{"compound": "monoclinic Ir2NiGe4", "space_group": "#12", "system": "(001) face, 11.1 Å thick film", "method": "r2SCAN+rVV10", "density of states N(E) averaged over approximately E_F ± 0.2 eV [states/eV per atom]": 0.471}
{"compound": "monoclinic Ga2Ti2O7", "space_group": "#14", "system": "(010) face, 4.9 Å thick film", "method": "HSEsol", "electron affinity [eV]": 3.63}
{"compound": "rhombohedral Na3InCl6", "space_group": "#146", "system": "Hg_Na defect (site 3 of 3), substituted fraction x = 1/9", "method": "N12", "remark": "doubtful: the moment doesn't fit the electron count, so bands are partly filled on this k-mesh", "M_tot per cell [μB]": 0.778, "largest local magnetic moment (spin contribution) [μB]": 0.315}
{"compound": "hexagonal Ti2Co3Ge", "space_group": "#194", "system": "As_Ge defect, substituted fraction x = 1/6", "method": "DFT-PBEsol", "density of states N(E) averaged over approximately E_F ± 0.4 eV [states/eV per atom]": 1.138}